DFT results

[r²SCAN+rVV10] hcp Os(10-10) on a hexagonal CdSe(10-10) substrate: shortest distance across = 2.41 Å, interface dipole = 0.59 eV
[a dielectric-dependent hybrid+SOC] Ca0.5Sr0.5HfO3/LaSc0.75Al0.25O3 heterostructure, coherently strained to (001)-oriented Ca0.5Sr0.5HfO3: hole barrier from the first layer into the second = -0.470 eV, calculated first layer's gap = 6.492 eV, calculated second layer's gap = 6.241 eV